DFT results

compound; system; theory; remark; shortest bond length Si-Si [Å]; longest bond length Si-Si [Å]; bond length Si-O (to the adsorbate) [Å]
clean Si(100)-p(2×2) with buckled dimers; "surface Si atom (bonded to 3 Si, and to O of the adsorbate; 0.4 Å below the adsorbate-free surface's top heavy atom; one of 2 alike) beside intact adsorbed MoO2Cl2, coverage 0.85 per nm²"; r2SCAN+rVV10; at best metastable, as a reacted form is lower; 2.34; 2.50; 1.74